DFT results

NbWAl6 (space group C2/m) by vdW-DF-C09 (remark: doubtful: it includes the strain energy of another functional's geometry) -> formation energy per atom -0.25 eV per atom